DFT results

[r2SCAN + spin-orbit coupling] CsPbCl5 in No. 71: valence spin splitting = 0.00 meV, valence spin splitting coefficient α = 0.00 eV Å, conduction spin splitting = 0.00 meV, conduction spin splitting coefficient α = 0.00 eV Å
[r2SCAN + spin-orbit coupling] Rb2HgB9Se9 in No. 2: valence spin splitting = 0.00 meV, valence spin splitting coefficient α = 0.00 eV Å, conduction spin splitting = 0.00 meV, conduction spin splitting coefficient α = 0.00 eV Å